SrAlGaPo4 (I222) | LAK (remark: doubtful: it includes the strain energy of another functional's geometry) | formation energy referenced to the I422 phases of SrAl$_2$Po$_4$ and SrGa$_2$Po$_4$: 1.781 meV atom⁻¹